DFT results

monoclinic LiCoP₂O₇ [C2] by r2SCAN+U -> E_f -2.21 eV atom⁻¹
triclinic Cs₄BeGa₃Ti₃O₁₂(AsO₄) [P1] by DFT-HSE06 -> E_f -2.36 eV atom⁻¹
cubic CaHf₃N₄ [Pm-3m] by r2SCAN+rVV10 -> E_f -1.89 eV atom⁻¹
ScRhTe [P63mc] by DFT-r2SCAN -> E_f -1.02 eV atom⁻¹
CaCd(AsO4)(OH) [C2/c] by DFT-r2SCAN -> E_f -1.87 eV atom⁻¹
Co3Ge2Sb [P6/mmm] by DFT-r2SCAN -> E_f -0.09 eV atom⁻¹
monoclinic CsCa₃Pt [P2₁/c] by DFT-r2SCAN -> E_f -0.43 eV atom⁻¹
triclinic Hf₁₀SnO₂₁ [P-1] by DFT-r2SCAN -> E_f -3.59 eV atom⁻¹
rhombohedral Sc₄Hf₃Zr₂C₆N₂HF [R3m] by DFT-r2SCAN -> E_f -1.44 eV atom⁻¹
tetragonal Ni₃Pd [P4/mmm] by DFT-r2SCAN -> E_f 0.04 eV atom⁻¹
Ta4PtZn2 [I4/mmm] by DFT-r2SCAN -> E_f -0.07 eV atom⁻¹
monoclinic BaSr₃Ge₂ [P2₁/m] by DFT-r2SCAN -> E_f -0.65 eV atom⁻¹
CsTh2Te2S [P-3m1] by DFT-r2SCAN -> E_f -1.65 eV atom⁻¹
monoclinic PbCu₁₆Ga₁₆Se₁₆S₁₅ [P2] by r2SCANh -> E_f -0.64 eV atom⁻¹
hexagonal Cs₃Ta₈Te₄Se₆S₆ [P-6m2] by DFT-r2SCAN -> E_f -1.10 eV atom⁻¹
triclinic Fe₂NiRhAs₈ [P-1] by DFT-r2SCAN -> E_f -0.28 eV atom⁻¹
trigonal MgZrCl₆ [P-31c] by DFT-r2SCAN -> E_f -2.13 eV atom⁻¹
hexagonal Sc₃GeSi₄ [P-6] by DFT-PBEsol -> E_f -0.69 eV atom⁻¹
tetragonal Ni₃RhTe₂ [P4mm] by DFT-r2SCAN -> E_f -0.02 eV atom⁻¹
rhombohedral Na₆Ba₂SrTe₆ [R-3] by DFT-PBEsol -> E_f -1.24 eV atom⁻¹
orthorhombic Sc₄AsTe₃ [Cmmm] by r2SCAN+rVV10 -> E_f -1.42 eV atom⁻¹
orthorhombic TaMo₃Se₂S₆ [Pmm2] by r2SCAN+rVV10 -> E_f -0.98 eV atom⁻¹
monoclinic LaY₁₀Ta₄TcO₂₈ [P2] by DFT-r2SCAN -> E_f -3.54 eV atom⁻¹
orthorhombic TlNbO₄ [P2₁2₁2] by DFT-r2SCAN -> E_f -1.96 eV atom⁻¹